Simulation summary

According to LAK on r2SCAN geometries, an In atom (bonded to 6 O; 3.95 Å from the defect) at an O vacancy holding one H (charge +1; as H on metal; the missing O was bonded to 2 Ga and 1 Zn; nearest metals Ga at 1.8 Å, Zn at 1.8 Å, Ga at 2.9 Å, Zn at 3.8 Å and Ga at 3.9 Å) in a-InGaZnO<sub>4</sub> (remark: such values missed their lab check, which had only other elements; a learned potential made the glass) has a ¹¹⁵In C_Q of -255 MHz.